DFT results

Compound, Functional, Height of Cu above the clean surface's top atoms [Å], Displacement of Cu from the lattice site [Å], Distance from Cu to the nearest Ru [Å], Bader charge of Cu [e], Largest displacement of a host atom [Å]
Cu_Ru in Ru(10-11) (site depth 4.4 Å), rev-vdW-DF2, -4.37, 0.00, 2.65, 0.07, 0.05